Simulation summary

We ran r2SCAN+rVV10 on NbS2Cl2 (Cmce) and found that its formation energy per atom is -1.3 eV/atom. We ran DFT (r2SCAN) on Ba2P (Fm-3m) and found that its volume per atom is 38 Å³ per atom. We ran DFT (r2SCAN) on NiZrSe₂ (nickel zirconium selenide) (P3m1) and found that its calculated density is 6.54 g/cm³, its E_hull (compound itself excluded from the hull) is 76 meV/atom and its E_coh per atom is 4.96 eV/atom. When LaMg₂P₂ (lanthanum magnesium phosphide) (P-3m1) is calculated with DFT-PBEsol, the line resistivity at 8 nm linewidth and 300 K (square cross-section) is 36.1 μΩ·cm. When NaGaS₂ (sodium gallium sulfide) (I-42d) is calculated with DFT-PBEsol, the calculated E_gap is 2.6 eV. We ran r2SCAN+rVV10 on YGaSi (yttrium gallium silicide) (P-6m2) and found that its calculated density is 5.33 g/cm³, its E_hull (compound itself excluded from the hull) is 27 meV/atom, its E_coh per atom is 4.79 eV/atom and its density of states at the Fermi level is 0.17 per eV per atom. We ran DFT (r2SCAN) on ZnGa₂TiN₄ (zinc gallium titanium nitride) (P2₁) and found that its calculated density is 5.49 g/cm³, its E_hull (compound itself excluded from the hull) is 15 meV/atom and its E_coh per atom is 4.72 eV/atom. When Ca₃SbH(BH₄)₂ (P2₁) is calculated with DFT-PBEsol, the total magnetic moment per atom is 0.0 μB/atom.